Q: What does r²SCAN give for Bi2CmTiNbO9 in No. 4?
A: The average Bader volume per Bi atom is 18.8 Å3, the Bader basin volume averaged over Cm sites is 15.8 Å3, the average Bader volume per Ti atom is 7.0 Å3, the average Bader volume per Nb atom is 9.1 Å3 and the average Bader volume per O atom is 12.9 Å3.

Task: estimate the r²SCAN+rVV10 result for C14H16N2O2S4 in No. 14.
Answer: average Bader volume per C atom 9.5 Å3, average Bader volume per H atom 5.7 Å3, average Bader volume per O atom 17.9 Å3, average Bader volume per N atom 12.9 Å3 and average Bader volume per S atom 25.3 Å3